With BLYP, we obtain for GePtS$_3$Se [C2/m] (remark: doubtful: it includes the strain energy of another functional's geometry) a formation energy of -0.21 eV per atom.